First-principles data

Er2LuC2 (P3m1) by r2SCAN (remark: 4f levels left out) => computed band gap 0.00 eV
ZnGeC (P-3) by r2SCAN => density 5.06 g/cm³, energy above competing phases 69 meV/atom, cohesive energy 4.25 eV/atom, states at Fermi level 0.16 per eV per atom
Mo7S8 (P-1) by r2SCAN => shear modulus 34 GPa, Young's modulus 90 GPa
LaAg5In2 (P4/mmm) by r2SCAN => net moment 0.00 μB per atom
TiNb2Al (Fm-3m) by r2SCAN => density 6.27 g/cm³, energy above competing phases 246 meV/atom, cohesive energy 5.32 eV/atom, states at Fermi level 1.31 per eV per atom
V5Fe10Ga4Si (I4/m) by r2SCAN => computed band gap 0.00 eV
BiRuO5 (P21) by r2SCAN+rVV10 => energy of formation -0.94 eV per atom
Mn3Fe5B4 (Cmmm) by r2SCAN => volume 9.3 Å³ per atom
Sn2GeAs4 (P-42c) by r2SCAN+rVV10 => computed least direct gap 0.63 eV
α-AgSbS2 (C2/c) by r2SCAN => density 5.02 g/cm³, energy above competing phases -10 meV/atom, cohesive energy 3.09 eV/atom [expt.: density 5.25 g/cm³ (miargyrite)]
Tb2Er2Fe2NiCuC4 (P-4m2), (201) face by r2SCAN => surface energy 1.82 J/m²
Ag4NiTe4 (P-43m) by r2SCAN+rVV10 => density 7.09 g/cm³, energy above competing phases 153 meV/atom, cohesive energy 3.05 eV/atom, states at Fermi level 0.59 per eV per atom
CuNiFeKrS4 (P1) by r2SCAN+rVV10 (remark: the magnetic order is undecided) => largest atomic moment 3.38 μB, magnetisation 0.07 T, size of the spin polarisation at Fermi level 28 %, lead of parallel spins over the best other order -146 meV per magnetic atom
Y4RuCd (F-43m) by r2SCAN => density 5.98 g/cm³, energy above competing phases 1 meV/atom, cohesive energy 4.30 eV/atom, states at Fermi level 0.85 per eV per atom
Ti4MnN2 (Cmcm) by r2SCAN => bulk modulus 174 GPa
K3Tc2O4F3 (I4/mmm) by r2SCAN => largest atomic moment 1.35 μB, magnetisation 0.00 T, lead of parallel spins over the best other order -244 meV per magnetic atom